First-principles data

YCo2BGe (space group I4mm), (100) surface, 5.6 Å film by HSE06 hybrid DFT (remark: doubtful: it includes the strain energy of another functional's geometry) → specific surface energy 2.26 J/m2
Li2TlAsI6 (space group R-3), (11-20) surface plane, slab thickness = 10.8 Å by HSE12s (remark: doubtful: it includes the strain energy of another functional's geometry) → specific surface energy 0.09 J/m2
PtAg5 (space group C2/m) by DFT (PBEsol) → ΔH_f 0.00 eV per atom
Nb3WMo2 (space group Cmmm), neutral Nb-on-Mo antisite, 24-atom supercell, elemental reference states by r2SCAN meta-GGA → defect formation energy 0.25 eV
YScInN3 (space group C2), Pb on the In site (site 1 of 2), site fraction 1/6 by r2SCAN+rVV10 → total spin magnetic moment of the cell 1 Bohr magnetons, largest single-site spin moment (m_max) 0.174 Bohr magnetons
Ba4ScBi3O12 (space group Im-3m), Pb on the Bi site, site fraction 1/6 by DFT (PBEsol) (remark: doubtful: the cells may differ in a second way, such as a distortion that only some of them made, so their differences needn't come from the stated change) → density of electronic states g(E) within roughly 0.4 eV on either side of the Fermi level 0.125 states/eV per atom
Sn2GeSi3N8 (space group R3m), Bi on the Sn site (4-fold site), site fraction 1/4 by HSE06 hybrid DFT (remark: doubtful: it includes the strain energy of another functional's geometry) → substitution energy 3.53 eV
BaAlSnH (space group P3m1) by HSE06 hybrid DFT → a-axis lattice constant 4.587 Å, c-axis lattice parameter 5.335 Å, crystal density 4.852 g/cm³, average distance from each atom to its closest neighbor 2.218 Å, average distance from Al to the nearest atom 1.723 Å
TiVInC (space group P6_3mc), neutral In vacancy, 32 atoms/cell by r2SCAN meta-GGA (remark: doubtful: the cells may be in different spin or electronic states, so their differences needn't come from the stated change) → density of electronic states g(E) within roughly 0.4 eV on either side of the Fermi level 0.512 states/eV per atom, total spin magnetic moment of the cell 5.415 Bohr magnetons
Ni3RhAl8 (space group Pm-3m) by vdW-DF-cx → theoretical electronic band gap 0.00 eV
Ba3CaMg4 (space group P4/mmm), In substituting for Mg (9-fold site), 1 in 16 by HSE06 hybrid DFT → substitution energy -0.93 eV
Sr2Pt3NiAl4 (space group C222), La on the Sr site, site fraction 1/6 by HSE06 hybrid DFT → substitution energy -0.85 eV
Ba4Ag2O (space group P2_1/m) by r2SCAN meta-GGA → density of electronic states g(E) within roughly 0.4 eV on either side of the Fermi level 0.700 states/eV per atom
PtCu6 (space group I4/mmm) by DFT (PBEsol) (remark: without LO-TO splitting) → ω_max(Γ) 256 cm⁻¹
Sr2LaTaO6 (space group P2_1/c) by r2SCAN meta-GGA → a-axis lattice constant 5.889 Å, lattice parameter b 6.069 Å, c-axis lattice parameter 10.25 Å
FrLuS2 (space group P63/mmc), (11-20) surface, 4.0 Å film by HSE06 hybrid DFT → average distance from each atom to its closest neighbor 2.816 Å, slab thickness between the outermost nuclei 3.038 Å, separation of the closest pair of atoms 2.559 Å
WMoSSe3 (space group P2_1/m) by rVV10 → theoretical electronic band gap 0.80 eV
alpha-niobium subcarbide (space group Pnma), (010) surface plane, slab thickness = 9.2 Å by HSE06 hybrid DFT → vacuum work function 3.16 eV
Ca2Zn3Ga4Al (space group P-4m2), Cd on the Al site, site fraction 1/4 by HSE06 hybrid DFT → density of electronic states g(E) within roughly 0.4 eV on either side of the Fermi level 0.248 states/eV per atom
FeB-type lanthanum monosilicide, (001) surface plane, slab thickness = 12.0 Å by r2SCAN meta-GGA → average distance from each atom to its closest neighbor 2.779 Å, slab thickness between the outermost nuclei 10.49 Å, separation of the closest pair of atoms 2.471 Å
Cu2HgSiS2Se2 (space group Fmm2), (110) surface plane, slab thickness = 5.6 Å by r2SCAN meta-GGA → electron affinity 4.70 eV
K3LaBr6 (space group R-3), (11-20) surface plane, slab thickness = 12.4 Å by HSE06 hybrid DFT → specific surface energy 0.19 J/m2
WMn2Ga (space group Fm-3m), (110) surface, 8.3 Å film by DFT-LDA (remark: doubtful: it includes the strain energy of another functional's geometry) → specific surface energy 2.82 J/m2
RbAuBr4 (rubidium tetrabromoaurate) (space group P2_1/c), (001) surface plane, slab thickness = 17.5 Å by sX-LDA → theoretical electronic band gap 1.89 eV
MgMnAu2 (space group P4/mmm), Zn on the Mn site, site fraction 1/8 by GAM (remark: doubtful: it includes the strain energy of another functional's geometry) → substitution energy 0.03 eV
TaSn2S3Te2Se (space group Cm) by r2SCAN+D3(BJ) → density of electronic states g(E) within roughly 0.4 eV on either side of the Fermi level 0.348 states/eV per atom, mixing enthalpy with respect to Cm TaSn2S3Se3 and Cm TaSn2S3Te3 -7.465 meV per atom
Cu7Zn2, (10-10)-oriented slab, approximately 12 Å thick, with Au on the outermost Cu sites by HISS (remark: doubtful) → vacuum work function 4.80 eV
SrLa2Cu6 (space group P6/mmm), (10-10) surface plane, slab thickness = 19.1 Å by r2SCAN meta-GGA → vacuum work function 3.30 eV
CaYPd6 (space group P4/mmm), neutral Pd vacancy (next to 8 Pd and 4 Y), 32-atom cell by r2SCAN meta-GGA → mean outward displacement of first-shell atoms from the defect site -0.025 Å, largest displacement of a host atom 0.061 Å
CsKCdSn (space group Amm2), neutral Cs self-interstitial, 32-atom supercell, elemental reference states by r2SCAN meta-GGA → defect formation energy 0.71 eV
LiTiIrSi (space group F-43m), neutral Li vacancy, 64 atoms/cell by r2SCAN meta-GGA → mean outward displacement of first-shell atoms from the defect site -0.063 Å, largest displacement of a host atom 0.094 Å
Ti5Cr2C2N5 (space group R3m) by DFT (PBEsol) → ΔH_f -1.27 eV per atom